{"formula": "melt-quenched amorphous Si0.5Ge0.29Mg0.21O1.79", "xc": "r2SCAN with HSE06's shift", "remark": "a learned potential made the glass", "theoretical Tauc gap [eV]": 5.29, "refractive index at 633 nm": 1.576}
{"formula": "melt-quenched amorphous silicon aluminum yttrium oxynitride (Al/(Si+Al+Y) = 0.32, Y/(Si+Al+Y) = 0.18, N/(N+O) = 0.47)", "xc": "r2SCAN+rVV10", "remark": "a learned potential made the glass", "mass density [g/cm³]": 3.393, "Young's modulus (Y) [GPa]": 154, "mean coordination of the cations": 4.51, "average distance between bonded atoms [angstrom]": 1.911, "formation energy [eV/atom]": -2.27}
{"formula": "melt-quenched amorphous Sn0.42In0.37Zn0.21Ox", "xc": "r2SCAN+rVV10", "remark": "a learned potential made the glass", "mass density [g/cm³]": 6.569, "Young's modulus (Y) [GPa]": 113, "mean coordination of the cations": 5.47, "average distance between bonded atoms [angstrom]": 2.090, "formation energy [eV/atom]": -1.75}
{"formula": "melt-quenched amorphous hafnium zirconium lanthanum oxynitride (Zr/(Hf+Zr+La) = 0.36, La/(Hf+Zr+La) = 0.25, N/(N+O) = 0.06)", "xc": "r2SCAN with HSE06's shift", "remark": "a learned potential made the glass", "theoretical Tauc gap [eV]": 4.27, "refractive index at 633 nm": 2.138}
{"formula": "amorphous Si61N25H14 at 2.332 g/cm³", "xc": "r2SCAN+rVV10", "remark": "a learned potential made the glass", "Young's modulus (Y) [GPa]": 120, "CN_avg": 3.67, "average distance between bonded atoms [angstrom]": 2.071, "formation energy [eV/atom]": -0.301, "pressure (p) [GPa]": -1.4}
{"formula": "melt-quenched amorphous Al0.44Hf0.31Ga0.25O1.66", "xc": "r²SCAN", "remark": "a learned potential made the glass", "static k value": 12.0}
{"formula": "amorphous Ge27Sb22Se42Te9", "xc": "r2SCAN with HSE06's shift", "remark": "a learned potential made the glass", "refractive index at 1550 nm": 3.924}
{"formula": "melt-quenched amorphous Te0.55Si0.45", "xc": "r2SCAN with HSE06's shift", "remark": "a learned potential made the glass", "refractive index at 1550 nm": 3.076}